{"compound": "elementary step Ta(HCl)(NH₂)Cl₃(ad) → Ta(NH₂)Cl₃(ad) + HCl(ad) on ε-TaN(10-11) terminated by N atoms", "method": "harmonic transition-state theory on optB88-vdW//rev-vdW-DF2", "remark": "the same calculation in rev-vdW-DF2 missed its lab check on barriers; freeing the products takes more than this barrier; no saddle, and the path may rise further; a reactant or product has no intact minimum", "200 °C forward rate constant, log10(k/s⁻¹)": 12.3, "300 °C forward rate constant, log10(k/s⁻¹)": 12.3, "400 °C forward rate constant, log10(k/s⁻¹)": 12.3}
{"compound": "bond-breaking step that turns adsorbed CH₃F into adsorbed CH₃ plus fluorine adatom on Al/Ni-terminated NiAl(110)", "method": "harmonic transition-state theory on r2SCAN+rVV10//rev-vdW-DF2", "remark": "the same calculation in rev-vdW-DF2 missed its lab check on barriers", "200 °C forward rate constant, log10(k/s⁻¹)": 5.9, "300 °C forward rate constant, log10(k/s⁻¹)": 7.2, "400 °C forward rate constant, log10(k/s⁻¹)": 8.1, "log₁₀(k_−1/s⁻¹), reverse step, per site with θ = 1 for each reacting adsorbate, T = 300 °C": -3.4, "log10 of the fraction of gas-phase collisions with the surface that lead to reaction at 300 °C": -5.0}
{"compound": "reaction Al(hfac)(CH3)* → Al(CH3)* + hfac* on Cu(111)", "system": "hfac: hexafluoroacetylacetonate", "method": "harmonic transition-state theory on rev-vdW-DF2", "remark": "this method missed its lab check on barriers", "200 °C forward rate constant, log10(k/s⁻¹)": -3.4, "300 °C forward rate constant, log10(k/s⁻¹)": -0.5, "400 °C forward rate constant, log10(k/s⁻¹)": 1.6, "log₁₀(k_−1/s⁻¹), reverse step, per site with θ = 1 for each reacting adsorbate, T = 300 °C": 12.6}
{"compound": "CCHC(C)CO(a) → CCHCC(a) + CO(a) on the ruthenium (10-11) surface", "method": "harmonic transition-state theory on rev-vdW-DF2", "remark": "this method missed its lab check on barriers", "200 °C forward rate constant, log10(k/s⁻¹)": 8.1, "300 °C forward rate constant, log10(k/s⁻¹)": 9.1, "400 °C forward rate constant, log10(k/s⁻¹)": 9.8, "log₁₀(k_−1/s⁻¹), reverse step, per site with θ = 1 for each reacting adsorbate, T = 300 °C": 2.4}